CsAgCdTe2 (I-4m2), (100) slab, film 6.8 angstroms in thickness | HSE06 | electron affinity 3.13 eV
CuSO4 (P21/m), sheet, 2 layers | HISS (remark: not the ground state) | largest atomic spin magnetic moment 0.790 μ_B